Simulation summary

Compound, Symmetry, Method, Elastic shear modulus [GPa], Young's modulus E [GPa], Transverse contraction ratio, Crystal density [g/cm³], Incompressibility K [GPa], Universal anisotropy index A^U, expt.
C10H8Br2HgN2S2, C2/c, r2SCAN+rVV10, 3.9, 10.5, 0.34, 2.71, 10.7, 10, -
YMn6Ge6, P6/mmm, DFT (r2SCAN), 96.3, 233, 0.21, 7.49, 132, 0.12, -
Ba2SmInTe5, Cmc2_1, r2SCAN+rVV10, 18.0, 45.6, 0.27, 5.94, 32.0, 0.61, -
ScHfRu2, Fm-3m, DFT (r2SCAN), 88.1, 228, 0.29, 10.7, 184, 0.39, -
MgAu5Te, P4/mmm, DFT (r2SCAN), 20.9, 58.6, 0.40, 13.5, 101, 0.24, -
Sr4Sb3, I-43d, r2SCAN+rVV10, 18.9, 48.3, 0.28, 4.83, 36.3, 0.53, -
La2ZnSe4, Fd-3m, r2SCAN+rVV10, 19.8, 53.1, 0.34, 5.22, 55.4, 0.02, La2ZnSe4 (phase not stated): density = 5.68 g/cm³ (calculated from X-ray cell)
BaAg3Al5, Cmcm, DFT (r2SCAN), 34.3, 88.8, 0.29, 5.26, 71.0, 0.22, -
MnNbS4, P2/m, r2SCAN+rVV10, 19.2, 48.6, 0.27, 3.85, 30.6, 6.6, -
BaSr4U3O14, Cmce, DFT (r2SCAN), 48.2, 125, 0.30, 6.63, 101, 0.18, -
As4Se3, R-3m, r2SCAN+rVV10, 25.0, 61.7, 0.24, 5.55, 27.2, 4.1, -
MnRu5, P-62m, DFT (r2SCAN), 166, 414, 0.25, 11.6, 273, 0.06, -